First-principles data

formula; case; functional; remark; result
C vacancy near the Al2O3/4H-SiC(0001) interface; Al2O3 on C-face 4H-SiC(000-1), interface 2, 5.9 Å deep in the 4H-SiC, site with 4 Si neighbours; HISS; "one site in one model; a metastable level in HSE06; the same calculation in HSE06 missed its lab check"; "thermodynamic transition level ε(0/-1) relative to the 4H-SiC valence band maximum 3.28 eV; thermodynamic transition level ε(-1/-2) relative to the 4H-SiC valence band maximum 3.19 eV"
B_C defect near the polar-face SiO2/4H-SiC interface; 6.4 Å inside 4H-SiC from interface 1, SiO2/4H-SiC on the (0001) Si face; TASK; "one site in one model; the same calculation in HSE06 missed its lab check"; thermodynamic transition level ε(0/-1) relative to the 4H-SiC valence band maximum 0.42 eV